First-principles data

[r2SCAN+SOC] Sc5GeTe5 (space group C2/m, #12), (1 0 0) surface, d_slab = 6.0 Å: theoretical band gap = 0.0 eV
[HSE06+D3(BJ)] GaS (space group C2/m), neutral S vacancy (site 3 of 3), 36-atom cell, S-rich (remark: doubtful: it includes the strain energy of another functional's geometry): formation energy = 3.4 eV